DFT results

According to r2SCAN+D3(BJ), monoclinic In<sub>2</sub>Sc<sub>3</sub>P<sub>5</sub> [C2/m] has a formation energy of -1.0 eV per atom. At the r2SCAN+rVV10 level, tetragonal TaAu<sub>2</sub> [I4/mmm] shows a formation energy of 0.0 eV per atom. According to DFT (LDA), monoclinic NaAlTe<sub>2</sub> [C2] has a formation energy of -0.6 eV per atom. At the PBEsol+SOC level, tetragonal MgLa<sub>2</sub>InN [P4/mmm] (remark: doubtful: it includes the strain energy of another functional's geometry) shows a formation energy of -0.8 eV per atom. According to PET-OMAD-S (machine-learned potential), rhombohedral Al<sub>4</sub>BAs<sub>5</sub> [R3m] has a formation energy of -0.2 eV per atom. At the PET-OMAD-S (machine-learned potential) level, trigonal In<sub>4</sub>Ga<sub>2</sub>N<sub>3</sub>As<sub>3</sub> [P3m1] shows a formation energy of 0.0 eV per atom. According to RPA@r2SCAN, tetragonal Ag<sub>2</sub>O [P4<sub>2</sub>/mnm] has a formation energy of 0.0 eV per atom. When Ag2O (Pn-3m) is measured, the formation enthalpy is -30.56 kJ/mol (298 K). According to RPA@r2SCAN, trigonal WHfNbO<sub>6</sub> [P312] (remark: doubtful: it includes the strain energy of another functional's geometry) has a formation energy of -2.5 eV per atom. According to DFT-r2SCAN, tetragonal ordered Sr<sub>0.5</sub>Ca<sub>0.5</sub>Te [P4/mmm] has a formation energy of -2.0 eV per atom. According to DFT-PBEsol, monoclinic Ni<sub>4</sub>AgSb [C2/m] has a formation energy of 0.0 eV per atom. At the optB86b-vdW level, tetragonal Ti<sub>3</sub>Rh<sub>5</sub> [P4/mmm] (remark: doubtful: it includes the strain energy of another functional's geometry) shows a formation energy of -0.6 eV per atom. At the SCAN level, tetragonal SrMg<sub>3</sub>S<sub>4</sub> [P4/mmm] shows a formation energy of -1.8 eV per atom. At the DFT-PBEsol level, monoclinic ordered In<sub>0.75</sub>Al<sub>0.25</sub>P<sub>0.75</sub>Sb<sub>0.25</sub> [Cm] shows a formation energy of -0.2 eV per atom. According to optB86b-vdW, orthorhombic LiMgAuSe<sub>2</sub> [Pccm] has a formation energy of -0.9 eV per atom. At the MS-PBEl level, hexagonal CuCN [P6mm] (remark: doubtful: it includes the strain energy of another functional's geometry) shows a formation energy of 0.5 eV per atom. Experiment gives CuCN (phase not stated) a formation enthalpy of 0.332 eV/atom (298 K). According to DFT-r2SCAN, trigonal NbWTiO<sub>9</sub> [P3m1] has a formation energy of -2.1 eV per atom. According to DFT-HSE06, orthorhombic TaVWSi<sub>6</sub> [Fmm2] (remark: doubtful: it includes the strain energy of another functional's geometry) has a formation energy of -0.4 eV per atom. At the DFT (LDA) level, tetragonal Rb<sub>2</sub>S [P4<sub>2</sub>/mnm] shows a formation energy of -1.0 eV per atom. In experiments on Rb2S (Fm-3m), the formation enthalpy is -361 kJ/mol (298 K). According to DFT-PBEsol, tetragonal BaMgAl<sub>3</sub> [I-4m2] has a formation energy of -0.2 eV per atom. At the DFT-PBEsol level, rhombohedral InTaF<sub>6</sub> [R-3m] shows a formation energy of -2.9 eV per atom. According to DFT-HSE06, tetragonal PtRhCuAl<sub>3</sub> [I4/mmm] has a formation energy of -0.9 eV per atom. At the DFT-PBEsol level, WHf3CN3 [Amm2] shows a formation energy of -1.3 eV per atom. At the DFT-r2SCAN level, orthorhombic ordered Hf<sub>0.25</sub>Ti<sub>0.75</sub>C [Cmmm] shows a formation energy of -1.0 eV per atom. According to DFT-r2SCAN, La4GeP [P4/mmm] has a formation energy of -0.9 eV per atom. According to r2SCAN+D3(BJ), TiV2SnS8 [P2/m] has a formation energy of -1.0 eV per atom. At the DFT-PBEsol level, trigonal Cd<sub>2</sub>SrO<sub>3</sub> [P-3m1] shows a formation energy of -1.7 eV per atom. At the PET-OMAD-S (machine-learned potential) level, tetragonal MgBeSi<sub>2</sub>As<sub>4</sub> [I-4] shows a formation energy of -0.2 eV per atom. According to r2SCAN+D4, Cs3Ag2Cl2Br3 [I4/mmm] has a formation energy of -1.6 eV per atom. According to DFT-HSE06, orthorhombic Hf<sub>2</sub>AuNi [Amm2] (remark: doubtful: it includes the strain energy of another functional's geometry) has a formation energy of -0.4 eV per atom. At the DFT (LDA) level, orthorhombic Cs<sub>2</sub>AgSb [Cmcm] (remark: doubtful: it includes the strain energy of another functional's geometry) shows a formation energy of -0.4 eV per atom. At the DFT-PBEsol level, half-Heusler ZrIrAs shows a formation energy of -0.9 eV per atom. According to PET-OMat-S (machine-learned potential), tetragonal LuSc<sub>4</sub> [I4/mmm] has a formation energy of 0.1 eV per atom.